Task: estimate the PBE+D3 result for GaAl6N7 in R3m (at 20 GPa).
Answer: directionally averaged hole effective mass (harmonic mean) 0.761 m_e

Task: estimate the GFN1-xTB (tight binding) result for SnGeSi8C10 in Pm (+5.4% shear strain between [001] and [010]).
Answer: electron effective mass 0.54 m_e

Task: estimate the r2SCAN meta-GGA result for ordered Ge0.5Si2.5N4 in I-4, no. 82 (remark: without LO-TO splitting).
Answer: top zone-centre optical mode 956 cm^-1

Task: estimate the DFT (PBEsol) result for InScY2N4 in Cm, no. 8.
Answer: minimum optical phonon frequency ω_min at the Γ point (imaginary modes negative) 107.1 cm^-1